[HSE] 4H-silicon carbide, (Mg(Si)–P(C)) defect complex, 4H polytype, charge +1, spin 1, on the quasi-cubic site of C and the quasi-cubic site of Si, about Cs symmetry, nucleus: Si with 4 C at 1.85 to 1.88 Å, 1.85 Å from the atom with the most spin, mean of 2 alike, the lower in isotropic coupling's size of 2 such (remark: the isotropic part lacks core polarization): principal ²⁹Si hyperfine value (smallest in size) = 14.4 MHz, principal ²⁹Si hyperfine value (middle in size) = 14.7 MHz, principal ²⁹Si hyperfine value (largest in size) = 15.0 MHz